- NbW2SnS8 (P3m1), neutral tungsten vacancy (V(W)) (site 2 of 2), 36-atom host supercell: rVV10 DOS near EF (about ±0.4 eV) 0.293 states/eV per atom
- Sn4PtS5Se5 (Cm), 2D sheet, thickness 1 layer: optPBE-vdW (remark: doubtful) E_vac − E_CBM 5.14 eV
- In4P3Sb, film with its surfaces parallel to the (11-20) planes, parent-cubic {110} orientation, thickness of about 11 Å, with replacement of the outermost antimony by bismuth: HSE06 hybrid DFT theoretical Eg^dir 1.382 eV
- HfTiMoNi (P4mm), (110) surface, 9.0 Å film: optPBE-vdW (remark: doubtful: it includes the strain energy of another functional's geometry) surface energy 2.14 J/m²
- Ca2Ni3O8 (C2/m), (110) surface, 5.0 Å film: BEEF-vdW ionisation energy 5.29 eV
- dittmarite-type KH2CoPO5, neutral hydrogen vacancy (V(H)), 40-atom host supercell: r2SCAN meta-GGA total spin magnetic moment of the cell 13 Bohr magnetons, highest spin moment of any atom 2.895 Bohr magnetons
- CsKNa2Te2 (P21/m): DFT (PBEsol) electron effective mass 0.22 m₀
- ZrVMoGa4 (I-4m2): DFT (PBEsol) bulk modulus B 156 GPa
- (001)-oriented CoNi2Sn4 surface (C2/m), film thickness 10.0 Å: GAM vacuum work function 3.94 eV
- MgZrTiO5 (Cmc21): HSE06 hybrid DFT theoretical largest eigenvalue gap in the neighborhood of the Fermi level 5.090 eV, theoretical energy separation between the highest filled and lowest empty states 5.090 eV
- Ni2PbPtO6 (R3), substitutional niobium on the lead site (Nb(Pb)), 1 out of 4: DFT (PBEsol) cell length a 5.197 Å, c-axis lattice parameter 13.94 Å, mean distance between the dopant and its 6 nearest neighbours 2.048 Å, volume change per atom -1.159 %
- Ga6Al2N5As3 (P1), neutral interstitial hydrogen (H(i)), 32-atom host supercell: DFT (PBEsol) (remark: doubtful: it relaxed to a cell whose proportions differ from the given one's by over 8%) DOS near EF (about ±0.4 eV) 0.124 states/eV per atom
- (001)-oriented HfVGe surface (P4/nmm), film thickness 14.4 Å: HSE06 hybrid DFT (remark: doubtful: it includes the strain energy of another functional's geometry) surface energy 2.41 J/m²
- LaHBr2 (P63/mmc), neutral hydrogen vacancy (V(H)), 32-atom host supercell: TPSSh theoretical largest eigenvalue gap in the neighborhood of the Fermi level 2.856 eV, theoretical energy separation between the highest filled and lowest empty states 1.300 eV, total spin magnetic moment of the cell 1 Bohr magnetons, highest spin moment of any atom 0.123 Bohr magnetons
- TiTaPt2Al4 (Pmm2), neutral titanium vacancy (V(Ti)), 32-atom host supercell: r²SCAN+D3(BJ)-ATM DOS near EF (about ±0.4 eV) 0.561 states/eV per atom
- B2 NiMn (Pm-3m), Ag substituting for Mn, 1 in 16: r2SCAN meta-GGA cell length a 2.923 Å, mean distance between the dopant and its 8 nearest neighbours 2.605 Å, volume change per atom 0.394 %
- (110)-oriented Y3CoTe surface (P21/m), film thickness 13.8 Å: vdW-DF2 (remark: doubtful: it includes the strain energy of another functional's geometry) surface energy 0.93 J/m²
- InGa2N2As (Imm2): r²SCAN+rVV10 average volume per atom 15.8 Å³ per atom
- SrCa2Pd2 (P4/mbm), (100) surface, 7.9 Å film: HSE06 hybrid DFT theoretical energy gap 0.00 eV
- Mo10B5C (F222), far pair: r²SCAN+D3(BJ)-ATM (remark: doubtful: it includes the strain energy of another functional's geometry) pair interaction energy (negative = attractive) -0.017 eV
- Ti6IrGe2 (P-62m), neutral interstitial oxygen (O(i)), 27-atom host supercell: r2SCAN meta-GGA DOS near EF (about ±0.4 eV) 0.853 states/eV per atom
- CoCu2 (I4/mmm): DFT (PBEsol) magnetic moment per atom 0.52 Bohr magnetons per atom
- MgCd5SeTe5 (Pm), substitutional bromine on the selenium site (Br(Se)), 1 out of 4: r2SCAN meta-GGA substitution energy E_sub 0.84 eV
- Mg7YZn5 (Cm), neutral magnesium vacancy (V(Mg)) (next to 6 Mg, 2 Y and 4 Zn), 26-atom host supercell: DFT (PBEsol) DOS near EF (about ±0.4 eV) 0.401 states/eV per atom
- BaFeS2O8 (P-3), neutral sulfur vacancy (V(S)), 36-atom host supercell, chemical potentials taken from the elemental phases: DFT (PBEsol) defect formation enthalpy ΔHf 6.70 eV
- V2MnBr6 (C2/m), 2D sheet, layer count 2: rVV10 (remark: not the ground state) cleaving energy 0.29 J/m²
- PtNi5Al6 (Pmmm), neutral Pt-on-Al antisite (next to 6 Al, 6 Ni and 2 Pt), 24-atom cell, from the pure elements: optB86b-vdW (remark: doubtful: it includes the strain energy of another functional's geometry) defect formation enthalpy ΔHf 0.74 eV
- Sr3CaS4 (P4/mmm): HSE06 hybrid DFT heat of formation -2.32 eV per atom
- (110)-oriented Fe2CoGe surface (F-43m), film thickness 8.0 Å: r2SCAN meta-GGA average nearest-neighbour interatomic distance 2.420 Å, slab thickness between the outermost nuclei 6.338 Å, shortest interatomic distance 2.396 Å
- TaSn3SSe7 (Pm), neutral interstitial oxygen (O(i)), 24-atom host supercell, chemical potentials taken from the elemental phases: r²SCAN+D3(BJ) defect formation enthalpy ΔHf -1.20 eV
- PdAgO2 (P2/m): r²SCAN+rVV10 theoretical largest eigenvalue gap in the neighborhood of the Fermi level 0.200 eV, theoretical energy separation between the highest filled and lowest empty states 0.200 eV
- Zr4TiC4N (Imm2): DFT (PBEsol) average volume per atom 12.0 Å³ per atom